AlCa2Si3 (Imm2) / PBEsol / lowest zone-centre optic mode frequency (negative when imaginary) 105.2 cm^-1 / electron-phonon coupling strength λ 0.545 / electronic mean free path ℓ at 300 K 5.570 nm